Computed values

| Compound | Space group | System | Method | Remark | Substitution energy [eV] |
|---|---|---|---|---|---|
| Ga₄TeSeS₂ | P3m1, no. 156 | Al_Ga (site 4 of 4), sublattice concentration 1/16 | vdW-DF-C09 | doubtful: it includes the strain energy of another functional's geometry | -0.54 |
| BaTi₂As₂O | P4/mmm, no. 123 | P_O, sublattice concentration 1/4 | MACE-MPA-0 (machine-learned potential) | - | 4.65 |
| Na₆O₂BrCl | Fm-3m, no. 225 | I_Br, sublattice concentration 1/4 | PET-OMat-S (machine-learned potential) | - | 0.73 |
| Cd₃Hg₃S₅Se | P3m1, no. 156 | Ga_Hg (site 2 of 3), sublattice concentration 1/9 | SCAN | doubtful: it includes the strain energy of another functional's geometry | -0.81 |